When tetragonal (P42/nmc) Hf0.5Zr0.5O2 with Ge on 6.25% of the cation sites (clamped to the polar phase's (111) plane at +1% biaxial strain, in its own lowest orientation, one quasi-random Hf15Zr15Ge2O64 cell) is calculated with r2SCAN+rVV10 (remark: the tetragonal cell is distorted, and is tetragonal only on average), the Ge effective coordination number is 4.0, the mean bond distance of Ge to its bonded neighbours is 1.793 Å, the Hf effective coordination number is 6.2, the mean bond distance of Hf to its bonded neighbours is 2.115 Å, the Zr effective coordination number is 6.6 and the mean bond distance of Zr to its bonded neighbours is 2.144 Å.

When TiO2 in the rutile structure with Ge occupying 1 of the Ti sites in 8 formula units (C2/m phase, (001) film, biaxial strain of 0%) is calculated with r2SCAN+rVV10 (remark: not checked against measurements), the effective coordination number (ECoN) of Ge is 6, the maximum Ge displacement from the ideal position is 0.00 Å and the maximum O displacement from the ideal position is 0.06 Å.

We ran r2SCAN+rVV10 on antipolar orthorhombic (Pbca) Hf0.5Zr0.5O2 with Ge on 18.8% of the cation sites (stress-free, one quasi-random Hf13Zr13Ge6O64 cell) and found that its Ge effective coordination number is 5.2, its mean bond distance of Ge to its bonded neighbours is 1.895 Å, its Hf effective coordination number is 6.6, its mean bond distance of Hf to its bonded neighbours is 2.126 Å, its Zr effective coordination number is 6.7 and its mean bond distance of Zr to its bonded neighbours is 2.137 Å.

When TiO2 in the rutile structure with Ge occupying 1 of the Ti sites in 8 formula units ((101) film coherently strained to RuO2, space group P-1) is calculated with r2SCAN+rVV10 (remark: not checked against measurements), the effective coordination number (ECoN) of Ge is 6, the maximum Ge displacement from the ideal position is 0.00 Å and the maximum O displacement from the ideal position is 0.08 Å.

We ran r2SCAN+rVV10 on aluminum and germanium co-doped monoclinic Hf0.5Zr0.5O2 (P21/c) on 6.25% and 3.12% of cation sites respectively, with 1.56% of O sites vacant for charge compensation (zero stress, one Zr15Hf14Al2GeO63 special quasirandom structure (SQS)) and found that its Ge effective coordination number is 5.5, its mean bond distance of Ge to its bonded neighbours is 1.907 Å, its O effective coordination number is 3.3 and its mean bond distance of O to its bonded neighbours is 2.099 Å.

We ran r2SCAN+rVV10 on Ge-doped m-ZrO2 (P21/c), 6.25 cat% Ge (polar-phase (111) in-plane lattice, ε∥ = +3%, this phase in its lowest-energy epitaxial orientation, single quasirandom Zr30Ge2O64 supercell) and found that its Ge effective coordination number is 5.7, its mean bond distance of Ge to its bonded neighbours is 1.938 Å, its Zr effective coordination number is 6.6, its mean bond distance of Zr to its bonded neighbours is 2.139 Å, its O effective coordination number is 3.3 and its mean bond distance of O to its bonded neighbours is 2.121 Å.

We ran r2SCAN+rVV10 on monoclinic (P21/c) ZrO2 with Ge on 12.5% of the cation sites, with the dopants filling adjacent cation planes in turn, normal to the polar phase's a axis (stress-free, Zr28Ge4O64 cell) and found that its Ge effective coordination number is 5.3, its mean bond distance of Ge to its bonded neighbours is 1.902 Å, its Zr effective coordination number is 6.5, its mean bond distance of Zr to its bonded neighbours is 2.129 Å, its O effective coordination number is 3.1 and its mean bond distance of O to its bonded neighbours is 2.092 Å.

We ran r2SCAN+rVV10 on monoclinic Hf0.5Zr0.5O2, space group P21/c, with Ge on 3.12% and Ti on 3.12% of cation sites (zero stress, one Hf15Zr15GeTiO64 special quasirandom structure (SQS)) and found that its Ge effective coordination number is 5.6, its mean bond distance of Ge to its bonded neighbours is 1.927 Å, its Hf effective coordination number is 6.7, its mean bond distance of Hf to its bonded neighbours is 2.126 Å, its Zr effective coordination number is 6.6 and its mean bond distance of Zr to its bonded neighbours is 2.132 Å.

When Hf0.25Zr0.75O2:Ge (Pca2₁, Ge on 6.25% of cation sites) (zero stress, one Zr23Hf7Ge2O64 special quasirandom structure (SQS)) is calculated with r2SCAN+rVV10, the Ge effective coordination number is 5.5, the mean bond distance of Ge to its bonded neighbours is 1.914 Å, the Zr effective coordination number is 6.5, the mean bond distance of Zr to its bonded neighbours is 2.136 Å, the Hf effective coordination number is 6.5 and the mean bond distance of Hf to its bonded neighbours is 2.119 Å.

When monoclinic (P21/c) ZrO2 with Ge on 6.25% of the cation sites and uncompensated vacancies on 3.12% of the O sites (stress-free, one quasi-random Zr30Ge2O62 cell) is calculated with r2SCAN+rVV10, the Ge effective coordination number is 3.0, the mean bond distance of Ge to its bonded neighbours is 1.962 Å, the Zr effective coordination number is 6.6, the mean bond distance of Zr to its bonded neighbours is 2.136 Å, the O effective coordination number is 3.3 and the mean bond distance of O to its bonded neighbours is 2.131 Å.

When Ge-doped m-ZrO2 (P21/c), 6.25 cat% Ge (zero stress, one Zr30Ge2O64 special quasirandom structure (SQS)) is calculated with r2SCAN+rVV10, the Ge effective coordination number is 5.5, the mean bond distance of Ge to its bonded neighbours is 1.920 Å, the Zr effective coordination number is 6.5, the mean bond distance of Zr to its bonded neighbours is 2.132 Å, the O effective coordination number is 3.3 and the mean bond distance of O to its bonded neighbours is 2.116 Å.

We ran r2SCAN+rVV10 on Ge-doped m-Hf0.5Zr0.5O2 (P21/c), 3.12 cat% Ge (zero stress, one Zr16Hf15GeO64 special quasirandom structure (SQS)) and found that its Ge effective coordination number is 5.6, its mean bond distance of Ge to its bonded neighbours is 1.931 Å, its Hf effective coordination number is 6.7, its mean bond distance of Hf to its bonded neighbours is 2.127 Å, its Zr effective coordination number is 6.6 and its mean bond distance of Zr to its bonded neighbours is 2.134 Å.

We ran r2SCAN+rVV10 on a (100) superlattice of rutile TiO2 and GeO2 (7 and 1 cation planes in turn, stress-free, space group P2/m) (remark: not checked against measurements) and found that its effective coordination number (ECoN) of Ge is 6, its maximum Ge displacement from the ideal position is 0.00 Å and its maximum O displacement from the ideal position is 0.09 Å.

We ran r2SCAN+rVV10 on rutile TiO2 with 1 Ge for Ti in 8 formula units ((110) film clamped to the lattice of IrO2, space group Cm) (remark: not checked against measurements; for one orientation of the dopants) and found that its effective coordination number (ECoN) of Ge is 5.9, its maximum Ge displacement from the ideal position is 0.07 Å and its maximum O displacement from the ideal position is 0.10 Å.

When a (100) superlattice of rutile TiO2 and GeO2 (2 and 1 cation planes in turn, stress-free, space group Pnnm) is calculated with r2SCAN+rVV10 (remark: not checked against measurements), the effective coordination number (ECoN) of Ge is 6, the maximum Ge displacement from the ideal position is 0.00 Å and the maximum O displacement from the ideal position is 0.07 Å.

When a (001) superlattice of rutile TiO2 and GeO2 (3 and 3 cation planes in turn, stress-free, space group Amm2) is calculated with r2SCAN+rVV10 (remark: not checked against measurements), the effective coordination number (ECoN) of Ge is 6, the maximum Ge displacement from the ideal position is 0.04 Å and the maximum O displacement from the ideal position is 0.08 Å.